Calculated properties

| formula | space group | case | theory | result | experimental value |
|---|---|---|---|---|---|
| anatase (TiO2) | - | - | r2SCAN+rVV10 | crystal density 3.91 g/cm^3; energy relative to competing phases 7 meV/atom; cohesive energy E_c 6.91 eV per atom | density = 3.84 g/cm³ (anatase, theoretical density), cohesive energy = 6.5625 eV per atom (anatase, 0 K) |
| Pa2Sb | I4/mmm, no. 139 | - | r2SCAN | crystal density 12.12 g/cm^3; energy relative to competing phases 76 meV/atom; cohesive energy E_c 5.50 eV per atom; DOS at the Fermi level 1.31 per eV per atom | - |
| ThGa2 | P6/mmm, no. 191 | - | PBE | crystal density 9.18 g/cm^3; energy relative to competing phases -57 meV/atom; cohesive energy E_c 4.48 eV per atom; DOS at the Fermi level 0.20 per eV per atom | - |
| KPd3In2(10-10) surface | P6/mmm, no. 191 | - | r2SCAN | surface energy per unit area 0.83 J/m^2 | - |
| spinel CaY2S4 | - | - | HSE06 | calculated E_g^dir 3.53 eV | - |
| Ni4SnGe3 | P21/m, no. 11 | - | r2SCAN | crystal density 8.33 g/cm^3; cohesive energy E_c 4.40 eV per atom; DOS at the Fermi level 0.342 per eV per atom | - |
| Cs2PtF6 | Fm-3m, no. 225 | - | PBE0 | V/N 21.6 A^3/atom | - |
| LaGeSbO6 | P312, no. 149 | interstitial H atom (H_{i}) | the study of a defect (r2SCAN, against HSE06's band edges, with one trapped carrier's self-interaction removed) | defect formation energy E_f (E_F at midgap, most favorable chemical potentials) 0.30 eV | - |